{"compound": "Al1 Lu1 Nb2 O8", "space_group": "P1", "system": "Ti on the Nb site (TiNb) (6-fold site), 1 in every 6 substituted", "method": "HSE06 hybrid DFT", "substitutional energy [eV]": 1.72}
{"compound": "K2SCl6", "space_group": "Fm-3m", "system": "neutral Cl-on-S antisite, 36-atom cell", "method": "r2SCAN meta-GGA", "mean outward displacement of first-shell atoms from the defect site [Å]": 0.127, "greatest distance moved by any host atom [Å]": 0.433}
{"compound": "GaAl2PAs2", "space_group": "Immm", "system": "(001) surface, 11.3 Å film", "method": "r²SCAN+D3(BJ)", "mean density of states in a window of roughly ±0.2 eV centred on EF [states/eV per atom]": 0.239}
{"compound": "(001)-oriented Bi1 Ga1 O3 surface", "space_group": "P2₁/c", "system": "3.8 Å thick layer", "method": "DFT (PBEsol)", "surface energy σ [J m-2]": 0.39}
{"compound": "Au1 La2 Mg4 Ni1", "space_group": "Amm2", "system": "neutral native La interstitial (Laᵢ), 32-atom supercell, referenced to the pure elements", "method": "DFT (PBEsol)", "formation energy E_f [eV]": 2.27}
{"compound": "ordered MnSi₀.₇₅Ge₀.₂₅", "space_group": "R3", "method": "r2SCAN meta-GGA", "remark": "doubtful", "V/N [Å³ per atom]": 12.2}
{"compound": "LiCd2AlSe4", "space_group": "I-4", "system": "Sn substituting for Al, 1 in 5", "method": "SevenNet-l3i5 (machine-learned potential)", "substitutional energy [eV]": 1.55}
{"compound": "Au2 Zn3", "space_group": "P3̄m1", "method": "HISS", "mean density of states in a window of roughly ±0.4 eV centred on EF [states/eV per atom]": 0.299}